Hf4TiC2N3(001) surface (Immm, #71) (7.9 Å film) was studied in TM (remark: doubtful: it includes the strain energy of another functional's geometry), where its surface energy equals 4.31 J/m².
HgZn2S3(110) surface (P21, #4) (3.8 Å film) was studied in r2SCAN+D3(BJ), where its surface energy equals 0.43 J/m².
Y4AuAl3(110) surface (P4/mmm, #123) (10.1 Å film) was studied in PBEsol, where its surface energy equals 1.18 J/m².
Within HSE06, LaAu2GaSi(100) surface (P4/nmm, #129) (8.7 Å film) (remark: doubtful: it includes the strain energy of another functional's geometry) is found to have a surface energy of 1.21 J/m².
RbAgC2(110) surface (P4/mmm, #123) (18.9 Å film) was studied in BLYP (remark: doubtful: it includes the strain energy of another functional's geometry), where its surface energy equals 0.09 J/m².
Within HSEsol, BaSr3Zn2(110) surface (C2/m, #12) (12.8 Å film) (remark: doubtful: it includes the strain energy of another functional's geometry) is found to have a surface energy of 0.53 J/m².
Within HSE03, Ni4AgAl5(110) surface (P4/mmm, #123) (4.1 Å film) (remark: doubtful: it includes the strain energy of another functional's geometry) is found to have a surface energy of 1.54 J/m².
Within r2SCAN+SOC, RuRh2Pt(100) surface (I-4m2, #119) (5.7 Å film) is found to have a surface energy of 2.66 J/m².